Computed values

the gas-phase ligand exchange SnH(CH3)3 + SiH4 → SnH2(CH3)2 + SiH3CH3 | ωB97X-D3(BJ) | distance between the Sn and C atoms of the reacting bond in the first reactant 2.13 Å | first-reactant Mayer bond order for the Sn–C bond that undergoes reaction 1.03 | atomic charge of Sn in the first reactant from Hirshfeld population analysis 0.47 e | R_Si–H (reacting bond in reactant 2) 1.48 Å | Mayer bond order of the second reactant's reacting silicon–hydrogen bond 0.96 | Hirshfeld charge of the silicon atom in the second reactant 0.29 e